DFT results

Within HSE06 with spin-orbit coupling, rhombohedral Bi2 Ge1 Te4 (R-3m) is found to have a ΔE_valley (VBM, HSE06) of 0.000 meV.
Within PBEsol, tetragonal O5 S1 Zr1 (I-4m2) is found to have a theoretical smallest valence-to-conduction band separation at the same k-point of 3.54 eV.
rhombohedral F2 O2 U1 (R-3m) was studied in r²SCAN, where its formation energy equals -3.47 eV per atom. Experiment gives F2 O2 U1 (R-3m) a formation enthalpy of -1648.1 kJ/mol, or -3.4163 eV/atom (298.15 K).
Within DD-r²SCANH with spin-orbit coupling, La2ThO4Te (P4/mmm) is found to have a DD-r2SCANH minimum direct gap minus fundamental gap of 0.04 eV.
Within r²SCAN, La2Rh3Si5 (Ibam) is found to have a mass density of 6.90 g/cm3, an energy relative to the most stable decomposition products of -1 meV per atom, a crystal binding energy relative to isolated atoms of 5.75 eV per atom and a density of states at the Fermi level of 0.49 per eV per atom.
Within r²SCAN, orthorhombic Al1 Cd1 Sb1 Te1 (Pmn2_1) is found to have an energy relative to the most stable decomposition products of 8 meV per atom.
Within DD-r²SCANH with spin-orbit coupling, rhombohedral B2 Co1 Lu1 O6 (R-3) is found to have a DD-r2SCANH minimum direct gap minus fundamental gap of 0.22 eV.
trigonal Mg3 P2 (P-3m1) was studied in r²SCAN, where its Eg^dir (r2SCAN starting bands) equals 2.53 eV. Measurements on Mg3 P2 (Ia-3) find a band gap of 1.6 eV (approximate value).
Within an independent-particle absorption spectrum (r²SCAN+rVV10, shifted to HSE06's gap), Ge2Cl3F (Cm) is found to have a birefringence at 589 nm of 2.150, a RI at 589 nm of 2.76 and a theoretical energy of the absorption threshold above the fundamental gap of 0.23 eV.
Within r²SCAN+rVV10, rhombohedral Ba1 K2 Na2 Sb2 (R-3m) is found to have a net magnetization of 0.00 μB/atom.
FeB-type YNi was studied in PBEsol, where its intrinsic coherence length ξ0 equals 875 nm, its λ⟨ω²⟩ equals 90 meV², its defect-free London length λL equals 66 nm and its logarithmic average phonon frequency ω_log equals 11.2 meV.
hexagonal As1 Cu1 Yb1 (P6_3/mmc) was studied in PBEsol, at 300 K with vibrations, where its vibrationally corrected PBEsol equilibrium volume at 300 K equals 18.59 A^3/atom.
rhombohedral Cl3 Ga1 Mg1 (R3m) was studied in G0W0 from r²SCAN (with r²SCAN's spin-orbit coupling added), where its theoretical Eg^dir (G0W0+SOC) equals 6.54 eV and its theoretical minimum direct gap minus fundamental gap from G0W0 with spin-orbit coupling equals 0.00 eV.
orthorhombic Br1 In1 Se1 Sn1 (Pmn2_1) was studied in r²SCAN, where its largest principal effective mass of holes equals 4.96 mₑ, its energy separation between the highest and second-highest valence bands at the VBM k-point equals 0.16 eV, its minimum energy separation to the next conduction band for states near the CBM equals 0.73 eV and its minimum splitting between the top two valence bands near the VBM equals 0.00 eV.
tetragonal B4 C2 Pr1 (I4/mmm) was studied in r²SCAN, where its formation energy equals -0.12 eV per atom.
Within PBEsol, Pd5InP (P4/mmm) is found to have an electrical resistivity due to phonon scattering at 300 K along the least resistive direction of 8.38 μΩ-cm, a resistivity anisotropy ρ_max/ρ_min of 1.68, a Ziman resistivity ρe-ph at T = 77 K of 1.94 μΩ-cm, a relative temperature coefficient of the electron-phonon resistivity, d(ln ρ)/dT, at 300 K of 0.362 % per K, a Drude scattering time τ at 300 K of 37.2 fs and a Drude plasma frequency ωp from PBEsol of 3.38 eV.
Within r²SCAN, ZnInPS (Pmn21) is found to have a conduction-band effective mass of 0.15 mₑ.
infinite-layer SrFeO2 was studied in r²SCAN, where its energy separation between the highest and second-highest valence bands at the VBM k-point equals 0.89 eV.
tetragonal Ag1 In1 Te2 (I-42d) was studied in HSE06, where its theoretical smallest valence-to-conduction band separation at the same k-point equals 0.99 eV. Measurements on it find a smallest direct gap of 1.12 eV (300 K, absorption).
Within r²SCAN, trigonal Al1 Ge1 H1 Sr1 (P3m1) is found to have a mass density of 4.02 g/cm3, an energy relative to the most stable decomposition products of -60 meV per atom and a crystal binding energy relative to isolated atoms of 3.51 eV per atom.
Within Boltzmann equation in PET-MAD, on a structure that the potential relaxed and DFT didn't, KIrS2 (R-3m) (temperature: 300) is found to have an isotropic average of the lattice thermal conductivity κl at 300 K from MLP-based BTE calculations of 14.81 W m⁻¹ K⁻¹, a lattice thermal conductivity along the most conductive direction at 300 K from the Boltzmann transport equation with a machine-learned potential of 20.59 W m⁻¹ K⁻¹, a smallest principal value of the MLIP-based BTE lattice thermal conductivity tensor at 300 K of 3.25 W m⁻¹ K⁻¹, a lattice thermal conductivity anisotropy ratio κ_max/κ_min at 300 K (BTE, machine-learned potential) of 6.34, an average isotopically pure lattice thermal conductivity at 300 K (BTE, machine-learning potential) of 15.04 W m⁻¹ K⁻¹ and an avg. phonon linewidth/frequency (300 K, BTE, ML potential) of 0.9 %.
triclinic Cd6 O20 Te1 Ti6 (P1) was studied in HSE06, where its theoretical bandgap energy equals 3.34 eV.
monoclinic Al3 B1 S6 (Cm) was studied in r²SCAN, where its formation energy equals -0.94 eV per atom.
Within r²SCAN+rVV10, rhombohedral Cs1 La1 S2 (R-3m) is found to have a mass density of 4.32 g/cm3, an energy relative to the most stable decomposition products of -128 meV per atom and a crystal binding energy relative to isolated atoms of 4.98 eV per atom.
rhombohedral F1 Pb1 Se1 Tl1 (R3m) was studied in rev-vdW-DF2, where its formation energy equals -1.14 eV per atom.
orthorhombic Rh5 Zr3 (Cmcm) was studied in r²SCAN, where its current spin polarization P (majority minus minority) equals 0.0 %, its minimum plasma frequency over all directions equals 2.53 eV, its largest principal plasma frequency equals 2.92 eV, its resistivity–mean free path product equals 25.9 10⁻¹⁶ Ω m², its best-axis resistivity scaling figure of merit ρ0 × λ equals 22.0 10⁻¹⁶ Ω m² and its resistivity scaling figure of merit ρ0 × λ (worst axis) equals 29.9 10⁻¹⁶ Ω m².
Within r²SCAN with the coupling to phonons, Cu2TlGa5 (P4/nmm) is found to have a γ (r2SCAN) of 10.31 mJ/(mol K²).
trigonal Bi2 Te1 (P-3m1) was studied in r²SCAN+rVV10, where its formation energy equals -0.01 eV per atom.
Within HSE06, GeAsP (Cmc21) is found to have a theoretical bandgap energy of 2.16 eV.
tetragonal Mn2 Si2 Th1 (I4/mmm) was studied in r²SCAN, where its largest atom-resolved magnetic moment equals 3.35 Bohr magnetons, its μ_0M_s equals 0.00 T, its absolute value of the spin polarization at EF equals 0.0 % and its magnetic energy difference ΔE = E_other − EFM (lowest-energy other order) equals -106 meV per magnetic atom. As measured, it has an ordered moment of 1.75 μB (tetragonal, for Mn).
Within PBEsol with the coupling to phonons, cubic Au1 Bi1 Li1 (F-43m) is found to have an electronic heat capacity coefficient γel of 3.70 mJ/(mol K²).
elpasolite Cs2LiYCl6 was studied in r²SCAN, on the structure from r²SCAN+rVV10, where its electronic contribution to the dielectric constant (r2SCAN) equals 2.87.